Zr2HfTiSi4 [No. 4], 2 + 2 superlattice | DFT-r2SCAN | density of electronic states g(E) within roughly 0.4 eV on either side of the Fermi level 0.311 states/eV per atom
InBiSe2 [No. 166] | r2SCAN+D3(BJ) | heat of formation -0.43 eV/atom
Ca3MgN [No. 221] | LAK | density of electronic states g(E) within roughly 0.4 eV on either side of the Fermi level 0.606 states/eV per atom
Hf2FeIr [No. 225] | LAK | density of electronic states g(E) within roughly 0.4 eV on either side of the Fermi level 0.456 states/eV per atom | spin polarization around the Fermi energy 20.43 % | maximum spin magnetic moment on a single atom 1.981 μ_B
VPt2Ga [No. 194] | mBEEF | net magnetic moment μ 0.34 μB per atom
CrFeGe2 [Fm-3m] | DFT-PBEsol | heat of formation 0.06 eV/atom
TaNbMn2Ni4 [P4/nmm], 2 + 2 superlattice | DFT-r2SCAN | reflectance R at λ = 589 nm 54.49 % | refractive index at 589 nm 4.285 | extinction coefficient k at 589 nm 3.119 | refractive index at 193 nm 0.937 | extinction coefficient k at 193 nm 2.362
scheelite-type barium tungstate [No. 88] | DFT-PBEsol | calculated band gap 4.71 eV
HfZrRh2Pd2Ag2 [No. 47], 1 + 1 superlattice | DFT-PBEsol | average volume per atom 15.8 A^3/atom
NbS2H, 2D sheet, two layers, parallel, S over S | HSE03 | ionization energy 6.84 eV
BaPt2BiSb [No. 11] | DFT-PBEsol | calculated band gap 0.00 eV
Sc2SbS [No. 166] | DFT-PBEsol | heat of formation -1.46 eV/atom